DFT results

optPBE-vdW predicts that Pd5CuP [#123] has a formation energy from the elements of -0.28 eV per atom.